First-principles data

| crystal | case | method | remark | ⟨Zr–X⟩ bond length [Å] | shortest Zr bond length [Å] | effective number of nearest neighbors around Zr | greatest distance of any Zr atom from its ideal site [Å] | greatest distance of any O atom from its ideal site [Å] |
|---|---|---|---|---|---|---|---|---|
| Sr-site co-substituted SrZrO₃ perovskite (1 Bi + 1 Li, 8-f.u. cell) | min-energy config. found, stress = 0, SG Pm | r2SCAN+rVV10 | not checked against measurements; another form of the cell is lower in this method | 2.099 | 2.029 | 6 | 0.10 | 0.65 |
| SrTiO₃ (perovskite, 8 f.u. cell, 4 Ba in place of Sr, 4 Zr in place of Ti) | one SQS realization, zero-stress geometry, s.g. P1 | r2SCAN+rVV10 | not checked against measurements | 2.081 | 2.026 | 5.9 | 0.06 | 0.42 |